First-principles data

monoclinic FeScAlCrTe6 (space group Cm) by r²SCAN+rVV10 → enthalpy of formation -0.56 eV per atom
orthorhombic Ni3HfO5 (space group Pmma) by r²SCAN+U → enthalpy of formation -2.07 eV per atom